Computed values

r2SCAN predicts that a sheet of CrSeI in P2₁/m (1 layer) has an electron affinity χ of 4.5 eV.

GW (G0W0@HSE06) predicts that a Pb dopant on a Cd site in Sr2PbO4-type cadmium stannate (1 in 8) has a calculated widest band gap in the vicinity of the Fermi level of 2.382 eV and a calculated HOMO-LUMO gap of 2.382 eV.

SevenNet-0 (machine-learned potential) predicts that a S dopant on a N site in Ti₄InGeN₂ in P6̄m2 (1 in 8) has a substitutional energy of 1.3 eV.

HSE06 predicts that ordered Sn₀.₅Si₀.₅O₂ in F4̄3m (remark: doubtful: the cell isn't fully relaxed) has a calculated band gap of 5.0 eV.

SOGGA gives the Co₅NiGa₆ (010) surface in Cmmm (18.1 Å film) a density of electronic states g(E) within roughly 0.2 eV on either side of the Fermi level of 0.610 states/eV per atom, a spin polarization near E_F of 11.29 % and a maximum local spin moment of 0.259 Bohr magnetons.

PBEsol gives CaTl₂Br₄ in C2/m a volume of 33 Å³ per atom.

r2SCAN+SOC gives a neutral N interstitial in HfTi7N8 in Cmmm (32-atom cell) a density of electronic states g(E) within roughly 0.4 eV on either side of the Fermi level of 0.375 states/eV per atom.

BEEF-vdW gives a Sn dopant on a Sb site in Sc₄SbTe₃ in Cmmm (1 in 4) (remark: doubtful: it includes the strain energy of another functional's geometry) a substitutional energy of 0.6 eV.

PBEsol gives the MgCuP (110) surface in F4̄3m (10.2 Å film) an electron affinity χ of 3.5 eV.

r2SCAN predicts that a neutral Se vacancy (next to 2 Ac, 3 Na and 1 Y) in Na₂AcYSe₄ in P2/m (32-atom cell, from the pure elements) has an E_f of 4.8 eV.

PBEsol gives Ba₂O in P4/nmm a calculated band gap of 0.0 eV.

PBEsol gives a Zr dopant on an Y site (site 2 of 2) in Y₃Zn₂Ga₄ in C2/m (1 in 9) a substitutional energy of 0.4 eV.